{"compound": "ZrAl", "space_group": "Cmcm", "system": "one added atom of zirconium, Al-site kick-out, with the displaced Al kept in the cell", "method": "RPBE + dilute-defect thermodynamics", "remark": "not checked against measurements; may depend on the cell's size", "E_f,eff (low T, stoichiometric composition) [eV]": 3.36}
{"compound": "Ni3Si", "space_group": "Pm-3m", "system": "added Si atom, having taken the site of one Ni, which it pushed off", "method": "RPBE + dilute-defect thermodynamics", "remark": "not checked against measurements; may not be converged with the cell's size", "E_f,eff (low T, stoichiometric composition) [eV]": 3.87}
{"compound": "CoSi", "space_group": "P2_13", "system": "one added atom of silicon, Co-site kick-out, with the displaced Co kept in the cell", "method": "PBEsol + dilute-defect thermodynamics", "remark": "not checked against measurements; may not be converged with the cell's size", "E_f,eff (low T, stoichiometric composition) [eV]": 6.51}